DFT-PBEsol predicts that Ga$_{2}$PAs (P3m1) has a lowest optical-branch frequency at the BZ center (negative for an imaginary mode) of 62.06 cm^-1.

PET-OMat-S (machine-learned potential) predicts that sinoite (disilicon dinitride oxide) (+1% uniaxial strain along [100]) has a lowest optical-branch frequency at the BZ center (negative for an imaginary mode) of 173.0 cm^-1.

PBE+D3(BJ) gives WSSe (P-3m1) a lowest optical-branch frequency at the BZ center (negative for an imaginary mode) of 27.90 cm^-1, an ε$_{∞}$ (isotropic average) of 12.39 and a polarization-averaged long-wavelength refractive index of 3.519.

SevenNet-l3i5 (machine-learned potential) gives fluorite-type nickel disilicide (-2% biaxial strain in the (111) plane) a lowest optical-branch frequency at the BZ center (negative for an imaginary mode) of 265.2 cm^-1.

PET-OMat-S (machine-learned potential) gives Cd$_{5}$S$_{3}$Te$_{2}$ (R3m) a lowest optical-branch frequency at the BZ center (negative for an imaginary mode) of 21.61 cm^-1.

PBE+D3(BJ) predicts that InGa$_{3}$TeSe$_{3}$ (P3m1) (-0.75% biaxial strain in the (0001) plane) has a lowest optical-branch frequency at the BZ center (negative for an imaginary mode) of 18.53 cm^-1.

PET-OMat-S (machine-learned potential) predicts that Mg$_{4}$N (Pm-3m) has a lowest optical-branch frequency at the BZ center (negative for an imaginary mode) of 197.3 cm^-1.

DFT-PBEsol predicts that Mg$_{2}$PdZn (P4/mmm) has a lowest optical-branch frequency at the BZ center (negative for an imaginary mode) of 98.44 cm^-1.

DFT-r2SCAN predicts that tetragonal silicon disulfide (I-42d) (-3% uniaxial strain along [100]) has a lowest optical-branch frequency at the BZ center (negative for an imaginary mode) of 125.1 cm^-1.

PBE+D4 gives NaCaIn3P4 (P-43m) (remark: doubtful) a lowest optical-branch frequency at the BZ center (negative for an imaginary mode) of 60.37 cm^-1.

DFT-PBE predicts that ZrRuN$_{2}$ (R-3m) (+2% biaxial strain in the (0001) plane, other dimensions held) has a lowest optical-branch frequency at the BZ center (negative for an imaginary mode) of 90.34 cm^-1.

DFT (LDA) predicts that SiGe (Ama2) (+0.8% uniaxial strain along [100]) has a lowest optical-branch frequency at the BZ center (negative for an imaginary mode) of 72.61 cm^-1.

SevenNet-l3i5 (machine-learned potential) predicts that Ge2ZrSnO6 (Amm2) has a lowest optical-branch frequency at the BZ center (negative for an imaginary mode) of -199.3 cm^-1.

PET-OMat-S (machine-learned potential) gives In$_{2}$GaSb$_{3}$ (Imm2) a lowest optical-branch frequency at the BZ center (negative for an imaginary mode) of 36.20 cm^-1.

PET-MAD-S 1.6 (machine-learned potential) predicts that Hg$_{2}$ZnN$_{2}$ (I4/mmm) has a lowest optical-branch frequency at the BZ center (negative for an imaginary mode) of 38.42 cm^-1.

PET-OMat-S (machine-learned potential) predicts that CsAu$_{2}$Cl$_{3}$ (Cmcm) has a lowest optical-branch frequency at the BZ center (negative for an imaginary mode) of -33.64 cm^-1.

DFT-PBEsol predicts that OsRu$_{3}$Sb$_{8}$ (C2/m) has a lowest optical-branch frequency at the BZ center (negative for an imaginary mode) of 66.54 cm^-1.

MACE-MPA-0 (machine-learned potential) predicts that Ba$_{2}$NbSnO$_{6}$ (P4/mmm) has a lowest optical-branch frequency at the BZ center (negative for an imaginary mode) of 72.44 cm^-1.

MACE-MPA-0 (machine-learned potential) gives MnZnSe$_{2}$ (P-6m2) a lowest optical-branch frequency at the BZ center (negative for an imaginary mode) of -101.3 cm^-1.

SevenNet-l3i5 (machine-learned potential) predicts that Pd4GeSi (Pmc21) has a lowest optical-branch frequency at the BZ center (negative for an imaginary mode) of 45.94 cm^-1.

PET-MAD-S 1.6 (machine-learned potential) predicts that α-titanium (+3.6% shear strain between [0001] and [1-100]) has a lowest optical-branch frequency at the BZ center (negative for an imaginary mode) of 116.2 cm^-1.

PET-MAD-S 1.6 (machine-learned potential) gives InAl$_{5}$As$_{6}$ (Pmm2) a lowest optical-branch frequency at the BZ center (negative for an imaginary mode) of 53.25 cm^-1.

MACE-MPA-0 (machine-learned potential) predicts that ScY$_{2}$AlO$_{6}$ (R3) has a lowest optical-branch frequency at the BZ center (negative for an imaginary mode) of 161.5 cm^-1.

DFT-PBEsol predicts that IrPt (R-3m) (+1.5% biaxial strain in the (10-10) plane) has a lowest optical-branch frequency at the BZ center (negative for an imaginary mode) of 103.4 cm^-1.

MACE-MPA-0 (machine-learned potential) gives CoPt (Imm2) a lowest optical-branch frequency at the BZ center (negative for an imaginary mode) of 84.48 cm^-1.

DFT-PBE predicts that Sn$_{3}$SiO$_{8}$ (Immm) has a lowest optical-branch frequency at the BZ center (negative for an imaginary mode) of 100.8 cm^-1.

DFT-r2SCAN predicts that Cu$_{2}$GaAlO$_{4}$ (P-3m1) (+2% biaxial strain in the (0001) plane) has a lowest optical-branch frequency at the BZ center (negative for an imaginary mode) of 62.31 cm^-1.

MACE-MPA-0 (machine-learned potential) predicts that Ag$_{3}$Cu$_{3}$Ga$_{2}$ (P-6m2) has a lowest optical-branch frequency at the BZ center (negative for an imaginary mode) of 42.30 cm^-1.

CHGNet 0.3.0 (machine-learned potential) gives TaSi2 (Fddd) a lowest optical-branch frequency at the BZ center (negative for an imaginary mode) of 65.75 cm^-1.

DFT (LDA) predicts that a sheet of TlGaS2 has a lowest optical-branch frequency at the BZ center (negative for an imaginary mode) of 46.23 cm^-1.

MACE-MPA-0 (machine-learned potential) predicts that ReCoCuPb (F-43m) has a lowest optical-branch frequency at the BZ center (negative for an imaginary mode) of 41.76 cm^-1.

DFT-r2SCAN predicts that WSiC$_{2}$ (P3m1) has a lowest optical-branch frequency at the BZ center (negative for an imaginary mode) of 63.51 cm^-1.